Computed values

At the r2SCAN+rVV10 level, a (11-20)-oriented AuCoO2 surface in R-3m (12.9 Å film) shows a largest on-site spin moment of 2.627 μB.

At the r2SCAN+D3(BJ)-ATM level, MgCu2Se2 in R-3m shows a volume of 17.7 A^3/atom.

According to HISS+SOC, Sc4Pt2CuCd in C2/m has a DOS near EF (about ±0.4 eV) of 0.426 states/eV per atom.

According to r²SCAN, a neutral Sb vacancy in Cs2TiSb2 in Ibam (30-atom cell) has a net μ_spin per cell of 3 μB and a largest on-site spin moment of 1.209 μB.

According to HSE, a (0001)-oriented Co3Al4 surface in R-3m (12.8 Å film) has a vacuum work function of 4.37 eV.

At the r²SCAN level, BaPb4Se5 in Immm (remark: doubtful) shows an effective mass of electrons of 0.35 m0.

At the r²SCAN level, the (010) surface of AuSn3Sb in P21/c (6.7 Å film) shows a mean nearest-neighbour distance of 2.819 angstrom, a distance between the top and bottom atomic planes of the slab of 5.735 angstrom and a minimum nearest-neighbour distance of 2.727 angstrom.

According to mBEEF, Cd substituting for Ag in AgAl7 in Fm-3m (1 in 4) (remark: doubtful) has a DOS near EF (about ±0.4 eV) of 0.323 states/eV per atom.